Computed values

monoclinic Sn19In2Sr19O40 in C2 by HSE06+D3 -> atomic volume 19.7 A^3/atom
monoclinic Th3Te in C2/m, without spin polarization by r²SCAN -> atomic volume 31.3 A^3/atom